Calculated properties

rVV10 predicts that Sn4TeS7 [P3m1] (+1.5% biaxial strain in the (0001) plane) (remark: doubtful) has a direction-averaged hole mass mh (harmonic mean) of 0.990 m₀.
HSE12s predicts that RbIn2TlSe4 [P-6m2] has a computed Eg^dir of 1.743 eV and a direction-averaged hole mass mh (harmonic mean) of 0.754 m₀.